Computed values

gaseous Mo(PF3)4, name: tetrakis(trifluorophosphine)molybdenum by binary-encounter-Bethe (BEB) theory on Hartree-Fock orbitals with an ωB97M-V threshold (remark: not checked against measurements; Hartree-Fock's electronic state may differ from DFT's) => total electron-impact ionization cross section at 70 eV 23.1 Å², total electron-impact ionization cross section at 100 eV 24.5 Å², total electron-impact ionization cross section at 200 eV 22.1 Å², total electron-impact ionization cross section at 500 eV 14.5 Å², total electron-impact ionization cross section at 1000 eV 9.17 Å²
gaseous SiF2(OMe), name: difluoro(methoxo)silicon by binary-encounter-Bethe (BEB) theory on Hartree-Fock orbitals with an ωB97M-V threshold (remark: not checked against measurements) => total electron-impact ionization cross section at 70 eV 7.79 Å², total electron-impact ionization cross section at 100 eV 8.09 Å², total electron-impact ionization cross section at 200 eV 7.06 Å², total electron-impact ionization cross section at 500 eV 4.47 Å², total electron-impact ionization cross section at 1000 eV 2.80 Å²
gaseous Sb(vinyl)Cl2, name: dichloro(vinyl)antimony by binary-encounter-Bethe (BEB) theory on Hartree-Fock orbitals with an ωB97M-V threshold (remark: not checked against measurements) => total electron-impact ionization cross section at 70 eV 14.9 Å², total electron-impact ionization cross section at 100 eV 14.2 Å², total electron-impact ionization cross section at 200 eV 10.9 Å², total electron-impact ionization cross section at 500 eV 6.19 Å², total electron-impact ionization cross section at 1000 eV 3.70 Å²
gaseous MoCl4(NH2), name: amidotetrachloromolybdenum by binary-encounter-Bethe (BEB) theory on Hartree-Fock orbitals with an ωB97M-V threshold (remark: not checked against measurements; its ionization threshold is unsure; Hartree-Fock's electronic state may differ from DFT's) => total electron-impact ionization cross section at 70 eV 18.5 Å², total electron-impact ionization cross section at 100 eV 17.9 Å², total electron-impact ionization cross section at 200 eV 14.2 Å², total electron-impact ionization cross section at 500 eV 8.28 Å², total electron-impact ionization cross section at 1000 eV 5.00 Å²
gaseous WClBr4, name: tetrabromochlorotungsten by binary-encounter-Bethe (BEB) theory on Hartree-Fock orbitals with an ωB97M-V threshold (remark: not checked against measurements; its ionization threshold is unsure; Hartree-Fock's electronic state may differ from DFT's) => total electron-impact ionization cross section at 70 eV 22.3 Å², total electron-impact ionization cross section at 100 eV 21.1 Å², total electron-impact ionization cross section at 200 eV 16.1 Å², total electron-impact ionization cross section at 500 eV 9.12 Å², total electron-impact ionization cross section at 1000 eV 5.46 Å²
gaseous CF2I, name: difluoroiodomethyl radical by binary-encounter-Bethe (BEB) theory on Hartree-Fock orbitals with an ωB97M-V threshold (remark: not checked against measurements) => total electron-impact ionization cross section at 70 eV 7.89 Å², total electron-impact ionization cross section at 100 eV 7.79 Å², total electron-impact ionization cross section at 200 eV 6.39 Å², total electron-impact ionization cross section at 500 eV 3.89 Å², total electron-impact ionization cross section at 1000 eV 2.40 Å²
gaseous TiOI, name: iodooxotitanium by binary-encounter-Bethe (BEB) theory on Hartree-Fock orbitals with an ωB97M-V threshold (remark: not checked against measurements; its ionization threshold is unsure; Hartree-Fock's electronic state may differ from DFT's) => total electron-impact ionization cross section at 70 eV 10.3 Å², total electron-impact ionization cross section at 100 eV 9.72 Å², total electron-impact ionization cross section at 200 eV 7.55 Å², total electron-impact ionization cross section at 500 eV 4.41 Å², total electron-impact ionization cross section at 1000 eV 2.67 Å²
gaseous TiF3, name: titanium trifluoride by binary-encounter-Bethe (BEB) theory on Hartree-Fock orbitals with an ωB97M-V threshold (remark: not checked against measurements; Hartree-Fock's electronic state may differ from DFT's) => total electron-impact ionization cross section at 70 eV 5.16 Å², total electron-impact ionization cross section at 100 eV 5.66 Å², total electron-impact ionization cross section at 200 eV 5.36 Å², total electron-impact ionization cross section at 500 eV 3.63 Å², total electron-impact ionization cross section at 1000 eV 2.33 Å²
gaseous SnMe3(SiH3), name: trimethyl(silyl)tin by binary-encounter-Bethe (BEB) theory on Hartree-Fock orbitals with an ωB97M-V threshold (remark: not checked against measurements) => total electron-impact ionization cross section at 70 eV 17.3 Å², total electron-impact ionization cross section at 100 eV 16.4 Å², total electron-impact ionization cross section at 200 eV 12.4 Å², total electron-impact ionization cross section at 500 eV 6.99 Å², total electron-impact ionization cross section at 1000 eV 4.17 Å²
gaseous RhBr(CO)2, name: bromodicarbonylrhodium by binary-encounter-Bethe (BEB) theory on Hartree-Fock orbitals with an ωB97M-V threshold (remark: not checked against measurements; Hartree-Fock's electronic state may differ from DFT's) => total electron-impact ionization cross section at 70 eV 13.5 Å², total electron-impact ionization cross section at 100 eV 13.5 Å², total electron-impact ionization cross section at 200 eV 11.1 Å², total electron-impact ionization cross section at 500 eV 6.78 Å², total electron-impact ionization cross section at 1000 eV 4.18 Å²
gaseous PEt3, name: triethylphosphine by binary-encounter-Bethe (BEB) theory on Hartree-Fock orbitals with an ωB97M-V threshold (remark: not checked against measurements) => total electron-impact ionization cross section at 70 eV 20.2 Å², total electron-impact ionization cross section at 100 eV 19.5 Å², total electron-impact ionization cross section at 200 eV 15.2 Å², total electron-impact ionization cross section at 500 eV 8.77 Å², total electron-impact ionization cross section at 1000 eV 5.28 Å²
gaseous SiF2(NHtBu), name: (tert-butylamido)difluorosilicon by binary-encounter-Bethe (BEB) theory on Hartree-Fock orbitals with an ωB97M-V threshold (remark: not checked against measurements) => total electron-impact ionization cross section at 70 eV 16.0 Å², total electron-impact ionization cross section at 100 eV 16.0 Å², total electron-impact ionization cross section at 200 eV 13.3 Å², total electron-impact ionization cross section at 500 eV 8.07 Å², total electron-impact ionization cross section at 1000 eV 4.97 Å²
gaseous LuOCl, name: chlorooxolutetium by binary-encounter-Bethe (BEB) theory on Hartree-Fock orbitals with an ωB97M-V threshold (remark: not checked against measurements; Hartree-Fock's electronic state may differ from DFT's) => total electron-impact ionization cross section at 70 eV 9.44 Å², total electron-impact ionization cross section at 100 eV 9.32 Å², total electron-impact ionization cross section at 200 eV 7.75 Å², total electron-impact ionization cross section at 500 eV 4.95 Å², total electron-impact ionization cross section at 1000 eV 3.21 Å²
gaseous Pd(allyl)H, name: (allyl)hydridopalladium by binary-encounter-Bethe (BEB) theory on Hartree-Fock orbitals with an ωB97M-V threshold (remark: not checked against measurements; Hartree-Fock's electronic state may differ from DFT's) => total electron-impact ionization cross section at 70 eV 13.0 Å², total electron-impact ionization cross section at 100 eV 12.8 Å², total electron-impact ionization cross section at 200 eV 10.4 Å², total electron-impact ionization cross section at 500 eV 6.28 Å², total electron-impact ionization cross section at 1000 eV 3.85 Å²
gaseous AlMe2(NEtMe), name: (ethylmethylamido)dimethylaluminium by binary-encounter-Bethe (BEB) theory on Hartree-Fock orbitals with an ωB97M-V threshold (remark: not checked against measurements) => total electron-impact ionization cross section at 70 eV 19.4 Å², total electron-impact ionization cross section at 100 eV 18.8 Å², total electron-impact ionization cross section at 200 eV 14.7 Å², total electron-impact ionization cross section at 500 eV 8.53 Å², total electron-impact ionization cross section at 1000 eV 5.14 Å²
gaseous MgH(OMe), name: hydrido(methoxo)magnesium by binary-encounter-Bethe (BEB) theory on Hartree-Fock orbitals with an ωB97M-V threshold (remark: not checked against measurements) => total electron-impact ionization cross section at 70 eV 8.57 Å², total electron-impact ionization cross section at 100 eV 8.15 Å², total electron-impact ionization cross section at 200 eV 6.30 Å², total electron-impact ionization cross section at 500 eV 3.64 Å², total electron-impact ionization cross section at 1000 eV 2.19 Å²
gaseous ReBr2, name: rhenium dibromide by binary-encounter-Bethe (BEB) theory on Hartree-Fock orbitals with an ωB97M-V threshold (remark: not checked against measurements; Hartree-Fock's electronic state may differ from DFT's) => total electron-impact ionization cross section at 70 eV 12.9 Å², total electron-impact ionization cross section at 100 eV 12.2 Å², total electron-impact ionization cross section at 200 eV 9.28 Å², total electron-impact ionization cross section at 500 eV 5.30 Å², total electron-impact ionization cross section at 1000 eV 3.18 Å²
gaseous WF5, name: tungsten pentafluoride by binary-encounter-Bethe (BEB) theory on Hartree-Fock orbitals with an ωB97M-V threshold (remark: not checked against measurements; Hartree-Fock's electronic state may differ from DFT's) => total electron-impact ionization cross section at 70 eV 7.10 Å², total electron-impact ionization cross section at 100 eV 7.87 Å², total electron-impact ionization cross section at 200 eV 7.53 Å², total electron-impact ionization cross section at 500 eV 5.13 Å², total electron-impact ionization cross section at 1000 eV 3.30 Å²
gaseous VBr3, name: vanadium tribromide by binary-encounter-Bethe (BEB) theory on Hartree-Fock orbitals with an ωB97M-V threshold (remark: not checked against measurements; its ionization threshold is unsure; Hartree-Fock's electronic state may differ from DFT's) => total electron-impact ionization cross section at 70 eV 14.4 Å², total electron-impact ionization cross section at 100 eV 13.6 Å², total electron-impact ionization cross section at 200 eV 10.4 Å², total electron-impact ionization cross section at 500 eV 5.97 Å², total electron-impact ionization cross section at 1000 eV 3.59 Å²
gaseous WO(NH2), name: amidooxotungsten by binary-encounter-Bethe (BEB) theory on Hartree-Fock orbitals with an ωB97M-V threshold (remark: not checked against measurements; Hartree-Fock's electronic state may differ from DFT's) => total electron-impact ionization cross section at 70 eV 8.63 Å², total electron-impact ionization cross section at 100 eV 8.52 Å², total electron-impact ionization cross section at 200 eV 6.97 Å², total electron-impact ionization cross section at 500 eV 4.21 Å², total electron-impact ionization cross section at 1000 eV 2.58 Å²
gaseous SiH2=NH, name: silanimine by binary-encounter-Bethe (BEB) theory on Hartree-Fock orbitals with an ωB97M-V threshold (remark: not checked against measurements) => total electron-impact ionization cross section at 70 eV 6.28 Å², total electron-impact ionization cross section at 100 eV 5.99 Å², total electron-impact ionization cross section at 200 eV 4.61 Å², total electron-impact ionization cross section at 500 eV 2.64 Å², total electron-impact ionization cross section at 1000 eV 1.58 Å²
gaseous Ge(allyl)Me3, name: (allyl)trimethylgermane by binary-encounter-Bethe (BEB) theory on Hartree-Fock orbitals with an ωB97M-V threshold (remark: not checked against measurements) => total electron-impact ionization cross section at 70 eV 19.6 Å², total electron-impact ionization cross section at 100 eV 18.9 Å², total electron-impact ionization cross section at 200 eV 14.7 Å², total electron-impact ionization cross section at 500 eV 8.48 Å², total electron-impact ionization cross section at 1000 eV 5.10 Å²
gaseous Rh(hfac), name: (hexafluoroacetylacetonato)rhodium by binary-encounter-Bethe (BEB) theory on Hartree-Fock orbitals with an ωB97M-V threshold (remark: not checked against measurements; Hartree-Fock's electronic state may differ from DFT's; a ground state's spin is unsure) => total electron-impact ionization cross section at 70 eV 19.3 Å², total electron-impact ionization cross section at 100 eV 20.4 Å², total electron-impact ionization cross section at 200 eV 18.4 Å², total electron-impact ionization cross section at 500 eV 12.0 Å², total electron-impact ionization cross section at 1000 eV 7.57 Å²
gaseous SiH3(NC4H8), name: (pyrrolidino)silane by binary-encounter-Bethe (BEB) theory on Hartree-Fock orbitals with an ωB97M-V threshold (remark: not checked against measurements) => total electron-impact ionization cross section at 70 eV 16.1 Å², total electron-impact ionization cross section at 100 eV 15.6 Å², total electron-impact ionization cross section at 200 eV 12.2 Å², total electron-impact ionization cross section at 500 eV 7.12 Å², total electron-impact ionization cross section at 1000 eV 4.29 Å²